- BiCr3(BO3)4 (R32), (01-12) surface, ending in O over CrBO (out of BiCrB2O2), O and O, from the bulk band edges: DFT-HSE06 ionization energy 6.89 eV
- Sc₆WO₁₂(10-11) surface (R-3), terminated by 2 O over Sc, from the bulk band edges: DFT-HSE06 ionization energy 7.93 eV
- Ga₂GeSe(101) surface (I-42d), terminated by a half layer of Ga over Se, from the bulk band edges: DFT-r2SCAN ionization energy 5.06 eV
- PdS2O7 (P21/c), (001) surface, ending in O (out of SO3) over SO2 (out of SO3) and O, from the bulk band edges: DFT-r2SCAN ionization energy 8.07 eV